amorphous Ga-Zn oxide (Ga:Zn = 1:2), nearest metal to an H on metal at an O vacancy holding one H (charge +1)
functional: HSE06 ΔSCF on r2SCAN geometries
remark: not checked against measurements; a learned potential made the glass; without the cell's charged background, about 0.2 eV higher per unit of positive charge; some sites include a lasting rearrangement of the glass
lowest Zn 2p chemical shift from the mean zinc binding energy in the defect-free film (5 sites where the atom is zinc): -0.04 eV
shift in Zn 2p core-electron binding energy (ΔCEBE) from the Zn average of the film without defects, maximum of 5 zinc sites: 0.55 eV